DFT results

| Formula | Space group | System | Theory | Result |
|---|---|---|---|---|
| Tl5Cu4Sc10S20 | Cmcm | - | r2SCAN+rVV10 | bulk modulus B 67 GPa |
| Cs$_3$K(TeO$_3$)$_2$ | P321, trigonal | - | r2SCAN, without spin-orbit coupling, over all directions | electron effective mass m* 1.88 m_e |
| FeRuP | P$\bar{6}$2m, hexagonal | - | r2SCAN | bulk modulus B 238 GPa |
| Sm3Au3Sb4 | I-43d | - | r2SCAN+rVV10 | ρ 10.32 g/cc; signed distance to the hull of all other phases (positive above) -59 meV atom⁻¹ |
| BiZn2O3(OH)3 | P21/m | (001) surface | r2SCAN+rVV10 | E$_{vac}$ − E$_{VBM}$ (semilocal DFT) 5.71 eV; semilocal EA 4.32 eV |
| Sc$_2$Mn$_3$Co | C2/m, monoclinic | - | r2SCAN | ρ 5.61 g/cc; signed distance to the hull of all other phases (positive above) 26 meV atom⁻¹; cohesive energy per atom 3.91 eV per atom; Fermi-level density of states 0.75 per eV per atom |
| Ba$_4$SbTe$_2$Br | I4/mmm, tetragonal | - | r2SCAN+rVV10 | net magnetic moment μ 0.00 Bohr magnetons per atom |
| (01$\bar{1}$8)-oriented ordered Ga$_{0.5}$Al$_{0.5}$P surface | R3m, rhombohedral | - | r2SCAN | E$_{surf}$ 0.98 J m⁻² |
| Ti$_2$BO | R$\bar{3}$m, rhombohedral | - | r2SCAN | net magnetic moment μ 0.00 Bohr magnetons per atom |
| CsTiTa4Ru4Rh2Sb6 | P-3m1 | - | optB86b-vdW | net magnetic moment μ 0.00 Bohr magnetons per atom |
| BeAs$_2$O$_6$ | C2, monoclinic | - | r2SCAN | bulk modulus B 49 GPa |
| LiGdHg$_7$Cd$_7$Te$_8$Se$_8$ | P1, triclinic | - | HSE06 | calculated E$_g$^dir 0.84 eV |
| NaLiLa$_6$Co$_4$Zn$_2$B$_4$ | P4mm, tetragonal | - | r2SCAN+rVV10 | net magnetic moment μ 0.06 Bohr magnetons per atom |
| RbY2Sc2Hf2B10O2 | P-6m2 | - | r2SCAN | percentage of total facet area from the dominant form in the equilibrium morphology 81 %; elongation of the equilibrium crystal shape 1 |
| (111)-oriented ZnPd$_3$F$_8$ surface | Cmmm, orthorhombic | - | r2SCAN+rVV10 | E$_{surf}$ 0.89 J m⁻² |
| Zr$_2$TeO$_6$ | P2$_1$/c, monoclinic | - | r2SCAN | mean atomic volume 12.7 Å3/atom |